Co1 Fe1 O2 in P2/m, -2.25% biaxial strain in the (100) plane / PBEsol (remark: doubtful: the average over energy may be far from the value at the Fermi level itself, and can even change the other way) / mean density of states in a window of roughly ±0.4 eV centred on E$_{F}$: 0.555 states/eV per atom
Hf1 Mo1 O4 in Pc / PBE / mean density of states in a window of roughly ±0.4 eV centred on E$_{F}$: 0.421 states/eV per atom
In (indium) in Cmce / r2SCAN / mean density of states in a window of roughly ±0.4 eV centred on E$_{F}$: 0.262 states/eV per atom / highest Gamma-point phonon wavenumber of the calculated cell: 161.7 cm^-1
Pb3CdSn2S6 in Cmmm, -1.5% biaxial strain in the (100) plane / PBEsol (remark: doubtful: the average over energy may be far from the value at the Fermi level itself, and can even change the other way) / mean density of states in a window of roughly ±0.4 eV centred on E$_{F}$: 0.062 states/eV per atom
Ta2 Ti1 W1 in C2/c / PW91 / mean density of states in a window of roughly ±0.4 eV centred on E$_{F}$: 1.262 states/eV per atom
BaSnN3 in Pm-3m / SCAN / mean density of states in a window of roughly ±0.4 eV centred on E$_{F}$: 1.030 states/eV per atom
Se6 Sn5 Te4 in P3m1 / WC / mean density of states in a window of roughly ±0.4 eV centred on E$_{F}$: 0.396 states/eV per atom
Ge3 I4 P4 Zn3 in Imm2 / PBE / mean density of states in a window of roughly ±0.4 eV centred on E$_{F}$: 0.323 states/eV per atom
Ti4Co7Ge6 in Im-3m / LAK / mean density of states in a window of roughly ±0.4 eV centred on E$_{F}$: 0.519 states/eV per atom
Cr1 N3 Sr3 in P6$_{3}$/m, at 2.5 GPa / vdW-DF-cx / mean density of states in a window of roughly ±0.4 eV centred on E$_{F}$: 0.285 states/eV per atom
S3 Te5 W4 in Pm / rev-vdW-DF2 / mean density of states in a window of roughly ±0.4 eV centred on E$_{F}$: 0.291 states/eV per atom
Au1 Cu3 Sn4 in C2, +1% biaxial strain in the (001) plane / LDA / mean density of states in a window of roughly ±0.4 eV centred on E$_{F}$: 0.317 states/eV per atom / ΔE vs. the undeformed cell: 1.792 meV/atom / mean in-plane stress σ$_{∥}$ (positive = tensile): 1.413 GPa
Co1 Cu1 Fe2 in Pmmm / PBEsol / mean density of states in a window of roughly ±0.4 eV centred on E$_{F}$: 1.045 states/eV per atom / degree of spin polarisation around E$_{F}$: -25.17 % / highest spin moment of any atom: 2.414 μB
Fe1 Ge1 Si1 in Ima2, spins alternating (100) planes / PBE (remark: doubtful) / mean density of states in a window of roughly ±0.4 eV centred on E$_{F}$: 0.804 states/eV per atom
Hf3Ti5Si8 in Pmm2, at 10 GPa / LDA / mean density of states in a window of roughly ±0.4 eV centred on E$_{F}$: 0.486 states/eV per atom
Mn1 O8 Ru3 in C2/m, -1.5% biaxial strain in the (001) plane / PBE / mean density of states in a window of roughly ±0.4 eV centred on E$_{F}$: 0.616 states/eV per atom / degree of spin polarisation around E$_{F}$: 9.45 % / highest spin moment of any atom: 2.240 μB / ΔE vs. the undeformed cell: 3.959 meV/atom / mean in-plane stress σ$_{∥}$ (positive = tensile): -3.781 GPa
Al2 B3 N6 Sc1 in P$\bar{6}$m2 / r2SCAN / mean density of states in a window of roughly ±0.4 eV centred on E$_{F}$: 0.108 states/eV per atom
O1 Sb2 Si1 Ti1 in Cm / r2SCAN / mean density of states in a window of roughly ±0.4 eV centred on E$_{F}$: 0.344 states/eV per atom
CuO (cupric oxide) in P4/nmm, on the lattice of SnO / r2SCAN+rVV10 / mean density of states in a window of roughly ±0.4 eV centred on E$_{F}$: 0.447 states/eV per atom
C1 N2 Nb3 in C2/m / rSCAN / mean density of states in a window of roughly ±0.4 eV centred on E$_{F}$: 0.443 states/eV per atom
Ni7 Sn4 in P$\bar{6}$m2 / r2SCAN / mean density of states in a window of roughly ±0.4 eV centred on E$_{F}$: 0.565 states/eV per atom
Ti1 Zn1 in R$\bar{3}$m / PBEsol / mean density of states in a window of roughly ±0.4 eV centred on E$_{F}$: 0.924 states/eV per atom
Co3 Ru1 Si8 in Cmmm / PBEsol / mean density of states in a window of roughly ±0.4 eV centred on E$_{F}$: 0.400 states/eV per atom
Nb3 S6 Se2 Sn1 in Pm / optB88-vdW / mean density of states in a window of roughly ±0.4 eV centred on E$_{F}$: 0.518 states/eV per atom
C6 Hf1 Ta5 in C2/m, +0.75% shear strain between [010] and [001] / PBE / mean density of states in a window of roughly ±0.4 eV centred on E$_{F}$: 0.300 states/eV per atom / ΔE vs. the undeformed cell: 0.439 meV/atom / tangential stress: 1.642 GPa
Mo1 Nb1 Si8 W2 in P2/m, +1% biaxial strain in the (010) plane, other dimensions held / LDA / mean density of states in a window of roughly ±0.4 eV centred on E$_{F}$: 0.218 states/eV per atom / mean in-plane stress σ$_{∥}$ (positive = tensile): 5.138 GPa
Hf3 Se2 Te6 W1 in P3m1, on the lattice of WMo3Se2Te6 / rev-vdW-DF2 / mean density of states in a window of roughly ±0.4 eV centred on E$_{F}$: 0.620 states/eV per atom
C1 Hf2 N2 Zr1 in C2, C2 order / PBEsol / mean density of states in a window of roughly ±0.4 eV centred on E$_{F}$: 0.268 states/eV per atom
Mo3 Re1 S8 in Imm2, +2.4% uniaxial strain along [100] / r2SCAN (remark: doubtful) / mean density of states in a window of roughly ±0.4 eV centred on E$_{F}$: 0.249 states/eV per atom
Mo3 S6 Se2 Ta1 in Pm / GFN1-xTB (tight binding) / mean density of states in a window of roughly ±0.4 eV centred on E$_{F}$: 0.302 states/eV per atom
P2 Sr1 V1 in Cmce / r2SCAN / mean density of states in a window of roughly ±0.4 eV centred on E$_{F}$: 0.474 states/eV per atom
C1 Cr4 Mo4 N7 in P3m1, +2.4% biaxial strain in the (0001) plane, other dimensions held / PBE (remark: doubtful) / mean density of states in a window of roughly ±0.4 eV centred on E$_{F}$: 0.636 states/eV per atom / ΔE vs. the undeformed cell: 23.89 meV/atom / mean in-plane stress σ$_{∥}$ (positive = tensile): 16.44 GPa